Computed values

r2SCAN meta-GGA gives RhB in P63/mmc a magnetic moment per atom of 0.00 μB/atom. r2SCAN meta-GGA gives BaGaGe in P63/mmc a magnetic moment per atom of 0.00 μB/atom. r2SCAN meta-GGA predicts that Cs3SiF7 in P4/mbm has a magnetic moment per atom of 0.00 μB/atom. r2SCAN meta-GGA gives CsLiCd3O4 in Cm a magnetic moment per atom of 0.00 μB/atom. r2SCAN meta-GGA gives Sr2GdCu3O7 in Pmmm a magnetic moment per atom of 0.00 μB/atom. DFT (PBEsol) predicts that rock-salt TiC in Fm-3m has a magnetic moment per atom of 0.00 μB/atom. r2SCAN+rVV10 gives Sb2AsS2 in C2/m a magnetic moment per atom of 0.00 μB/atom. r2SCAN meta-GGA gives Sc2WC2 in C2/c a magnetic moment per atom of 0.00 μB/atom. r2SCAN meta-GGA predicts that Th2Mn2Co15 in R-3m has a magnetic moment per atom of 1.58 μB/atom. r2SCAN meta-GGA gives MnCu2Ag in Fm-3m a magnetic moment per atom of 0.00 μB/atom. r2SCAN+U gives MgHgO2 in R-3m a magnetic moment per atom of 0.00 μB/atom. r2SCAN meta-GGA gives Cs3Au3As2 in R-3m a magnetic moment per atom of 0.00 μB/atom. r2SCAN meta-GGA predicts that TlNi2S2 in I4/mmm (remark: the magnetic order is undecided) has a magnetic moment per atom of 0.00 μB/atom. r2SCAN+rVV10 gives AlSiTe3 in P-31m a magnetic moment per atom of 0.00 μB/atom. r2SCAN+rVV10 gives Ag2InGaTe4 in I-4 a magnetic moment per atom of 0.00 μB/atom. r2SCAN meta-GGA predicts that Co2CuGe2 in Pmma has a magnetic moment per atom of 0.18 μB/atom. r2SCAN meta-GGA gives CuBeGaSe3 in Cm a magnetic moment per atom of 0.00 μB/atom. r2SCAN meta-GGA gives NaBaBi in P-62m a magnetic moment per atom of 0.00 μB/atom. r2SCAN+U+rVV10 predicts that Mg4VO5 in I4/m has a magnetic moment per atom of 0.00 μB/atom. r2SCAN+rVV10 gives Ba4SnS5 in Cm a magnetic moment per atom of 0.00 μB/atom. r2SCAN+rVV10 predicts that KCrS2 in R-3m (remark: the magnetic order is undecided) has a magnetic moment per atom of 0.75 μB/atom. r2SCAN meta-GGA predicts that La3Mn4Sn4 in Immm has a magnetic moment per atom of 0.00 μB/atom. r2SCAN meta-GGA predicts that Th3Mg2Zn9 in Immm has a magnetic moment per atom of 0.00 μB/atom. r2SCAN+rVV10 gives Ca3AsN in Pm-3m a magnetic moment per atom of 0.00 μB/atom.